{"formula": "amorphous Al2O3 (7.2 F nm⁻²)", "case": "ligand transfer F* + Hhfac → hfac* + HF, which hands hfac to a top Al atom (originally bonded to 2 O and 2 F), periodic surface cell, 1.11 nm² in area", "xc": "r2SCAN+rVV10", "remark": "one patch of a glass that a learned potential made; the surface is metastable, as it has a lower form", "new O–Al bond length in the product [Å]": 1.82}